We ran r2SCAN+rVV10 on the band of the antisymmetric B-H stretch of BH2 bonded to two Ge (one mode per cell) at the reacting site after the step B2H6(g) → BH3* + BH3(g) (at the two atoms of one dimer (bare Ge and bare Ge)) on otherwise H-covered Si(001)-2×1, with its top layer of Ge (2.4 nm² cell) (remark: not checked against measurements; this method's intensities are noisy on Si and Ge, and weak ones by twofold or more; the product may have lower forms) and found that its infrared intensity per cell for polarization perpendicular to the surface is 0.0 km/mol.